{"formula": "BiTi2VZr4", "sg": "Amm2", "xc": "DFT-r2SCAN", "volume [Å³ per atom]": 20.6}
{"formula": "D022 Pd3V", "sg": "I4/mmm", "xc": "DFT-HSE06", "density of states within about 0.2 eV of the Fermi level [states/eV per atom]": 0.317, "spin polarisation near the Fermi level [%]": 13.03, "largest spin moment on one atom [μB]": 1.360}
{"formula": "BiFeO6SrTi", "sg": "R3", "xc": "DFT-HSE06", "remark": "not the ground state", "calculated band gap [eV]": 3.48}
{"formula": "Au3Cu2La2", "sg": "C2/m", "xc": "PET-OMAD-S (machine-learned potential)", "volume [Å³ per atom]": 20.1}
{"formula": "AgAuIn4", "sg": "Ama2", "xc": "DFT-HSE06", "calculated band gap [eV]": 0.00}
{"formula": "AgZn5", "sg": "Cmmm", "case": "+2.4% biaxial strain in the (001) plane, other dimensions held", "xc": "vdW-DF-cx", "density of states within about 0.2 eV of the Fermi level [states/eV per atom]": 0.292}
{"formula": "TiMo3Se7Te", "sg": "P3m1", "xc": "r2SCAN+D3(BJ)", "volume [Å³ per atom]": 21.4}
{"formula": "BiSbTe3", "case": "two-dimensional structure", "xc": "DFT-PBEsol", "lattice constant a [Å]": 4.279, "lattice constant b [Å]": 7.426, "mean distance to the nearest neighbour [Å]": 3.006, "height between the outermost atoms [Å]": 7.435, "shortest distance from Te to its first shell of neighbours [Å]": 2.927, "longest distance from Te to its first shell of neighbours [Å]": 3.199}